Ni4CuAs2 (space group Pnnm), no spin
functional: r2SCAN
calculated band gap: 0.00 eV

Ba2O6ScU (space group Fm-3m)
functional: r2SCAN
calculated band gap: 1.90 eV

cadmium pyrosulfate (space group C2)
functional: r2SCANh
calculated band gap: 5.91 eV

Dy2SeSCl2 (space group Pmm2)
functional: vdW-DF3-opt2
remark: 4f levels left out
calculated band gap: 2.42 eV

potassium nickel(IV) periodate (space group P-6c2), nonmagnetic calculation
functional: PBE
calculated band gap: 1.26 eV

RbRhF4 (space group I4/mcm)
functional: r2SCAN
calculated band gap: 1.04 eV

GaInTe2 (space group C2/m)
functional: r2SCANh
calculated band gap: 1.19 eV

CuIrMg2 (space group Fm-3m)
functional: r2SCAN
calculated band gap: 0.00 eV

alpha-titanium nitride bromide (space group Pmmn)
functional: HSE06+D3
calculated band gap: 1.59 eV

KInAt4 (space group I-42m)
functional: DD-r2SCANH with spin-orbit coupling
calculated band gap: 2.87 eV

AsBiPoSe2 (space group P2_1/c)
functional: HSE06
calculated band gap: 1.11 eV

AuRbTe (space group Pmma)
functional: HSE06
calculated band gap: 1.60 eV